Task: estimate the DFT-HSE06 result for Mg on Si's site next to interstitial H in beta-Si3N4 (space group P63/m) (net spin 1 μB at charge 0 and 0 μB at charge -1, in a metastable form at charge -1).
Answer: (0/1−) level relative to the valence band maximum 0.87 eV and (0/1−) level's depth below the conduction band minimum 4.90 eV

Q: What does DD-RSH-CAM give for Re on Zr's site in ZrO2 (space group Pca21) (remark: spin-orbit coupling matters here, and is left out; less sure for a partly filled d or f shell; an unsure finite-size correction)?
A: The (4−/5−) level relative to the valence band maximum is 5.53 eV and the (4−/5−) level's depth below the conduction band minimum is 0.94 eV.

Q: What does HSE06 + a hydrogenic model with r²SCAN's band mass give for Kᵢ in ZnSe (remark: a lower state may be missing; the host's gap may be too narrow; this method missed its lab check)?
A: The (1+/0) level relative to the valence band maximum is 2.40 eV and the (1+/0) level's depth below the conduction band minimum is 0.02 eV.

Task: estimate the HSE06 on r²SCAN geometries result for an extra Be atom in organosilicate glass (SiCOH) with CH2 as a quarter of its bridges (mean over cells' lowest sites) (remark: not checked against measurements; the glass is a bond-switching model).
Answer: (2+/0) level relative to the valence band maximum 2.73 eV

Q: What does G₀W₀@r²SCAN + r²SCAN relaxation energies give for Fᵢ in ferroelectric LiNbO₃ (space group #161) (remark: a lower state may be missing; the guest may have taken a host atom's site; the host's gap is unsure; the carriers probably lie mostly on the host's atoms; not converged with the cell's size; not checked against measurements)?
A: The (2+/1+) level relative to the valence band maximum is 1.29 eV.

Task: estimate the r²SCAN with HSE06 band edges result for Bi on Si's site in Si2CN4 (space group Aea2) (remark: spin-orbit coupling matters here, and is left out; the carriers may be the host's own; a charge may not be stable; the host's gap may be too narrow; this method missed its lab check).
Answer: (1−/2−) level relative to the valence band maximum 5.12 eV and (1−/2−) level's depth below the conduction band minimum 0.65 eV

Q: What does DFT-HSE06 give for Co_Ga in cubic Ga₇AlAs₈ (space group #216) (ordered compound, not a random alloy, Wyckoff site 4a, 4 × As at d_avg = 2.46 Å) (remark: spin-orbit coupling matters here, and is left out; may be too deep; less sure for a partly filled d or f shell; this method missed its lab check)?
A: The (0/1−) level relative to the valence band maximum is 0.20 eV and the (0/1−) level's depth below the conduction band minimum is 1.29 eV.

Task: estimate the DD-RSH-CAM result for O_Te in CdTe (remark: spin-orbit coupling matters here, and is left out; a charge may not be stable).
Answer: (0/1−) level relative to the valence band maximum 1.96 eV and (0/1−) level's depth below the conduction band minimum 0.01 eV

Q: What does DD-RSH-CAM give for Co on Sr's site in cubic SrTiO3 (space group Pm-3m) (remark: not converged with the cell's size; less sure for a partly filled d or f shell; a charge may not be stable; this method missed its lab check)?
A: The (3+/2+) level relative to the valence band maximum is 0.29 eV and the (3+/2+) level's depth below the conduction band minimum is 3.98 eV.

Task: estimate the DFT-r2SCAN result for Ca_Al-Ca_Al in α-Al₂O₃ (most stable configuration of each charge state) (remark: not checked against measurements).
Answer: (0/1−) level relative to the valence band maximum 0.37 eV, rate of change with pressure of E_T − E_V for the (0/-1) level -8 meV/GPa and d[E_C − ε(0/-1)]/dP 58 meV/GPa

Q: What does r²SCAN+rVV10 + spin-orbit coupling give for Zn on Sn's site beside a vacancy of S in free-standing monolayer 1T-SnS2 (remark: such values missed their lab check)?
A: The (0/1−) level relative to the valence band maximum is 2.18 eV, the (0/1−) level's depth below the conduction band minimum is -0.23 eV, the ε(0/-1) − E_vac is -4.93 eV, the (1−/2−) level relative to the valence band maximum is 2.59 eV, the (1−/2−) level's depth below the conduction band minimum is -0.64 eV and the ε(-1/-2) − E_vac is -4.52 eV.

Q: What does DD-r²SCAN give for C_Si-Fᵢ in Si (M_tot = 0 μ_B at q = +1, M_tot = 1 μ_B at q = 0) (remark: one charge is never the lowest (negative U))?
A: The (1+/0) level relative to the valence band maximum is 0.94 eV and the (1+/0) level's depth below the conduction band minimum is 0.21 eV.

Task: estimate the HISS result for Ga_Zn-Oᵢ in monoclinic InGaZnO₄ (space group #10) (cation-ordered structure, total magnetic moment 0 μB for q = +1 and 1 μB for q = 0, metastable configuration at q = +1) (remark: one charge is never the lowest (negative U); the pair isn't bound at some charges; this method missed its lab check).
Answer: (1+/0) level relative to the valence band maximum 2.84 eV and (1+/0) level's depth below the conduction band minimum 1.20 eV

Q: What does DFT-r2SCAN give for In_Zn-V_O in ZnO (μ_tot(q = +3) = 0 μB, μ_tot(q = +2) = 1 μB, q = +3 in a metastable atomic configuration) (remark: one charge is never the lowest (negative U); the pair isn't bound at some charges; one charge would lose its carrier to a band; this method missed its lab check)?
A: The (3+/2+) level relative to the valence band maximum is -0.44 eV and the (3+/2+) level's depth below the conduction band minimum is 1.69 eV.

Task: estimate the DFT-HSE06 result for In on Hf's site in HfO2 (space group Pca21) (net spin 2 μB at charge +1 and 1 μB at charge 0) (remark: the same atoms are lower as another defect; the host itself traps this carrier about as well).
Answer: (1+/0) level relative to the valence band maximum 0.47 eV and (1+/0) level's depth below the conduction band minimum 5.61 eV

Task: estimate the DD-RSH-CAM result for interstitial C in stibnite Sb2S3 (space group Pnma) (remark: a lower state may be missing; this method missed its lab check).
Answer: (4+/2+) level relative to the valence band maximum 0.61 eV, (4+/2+) level's depth below the conduction band minimum 1.20 eV, (2+/2−) level relative to the valence band maximum 0.97 eV and (2+/2−) level's depth below the conduction band minimum 0.84 eV